Calculated properties

Crystal  Symmetry  Method  Result
Mn8B3C  #89  DFT-HSE06  density of states N(E) averaged over approximately E_F ± 0.4 eV 0.583 states/eV per atom; maximum zone-centre phonon frequency ω_max of the modelled cell 628.4 cm^-1
InGa3NAs3  Amm2  SevenNet-0 (machine-learned potential)  formation energy -0.08 eV atom⁻¹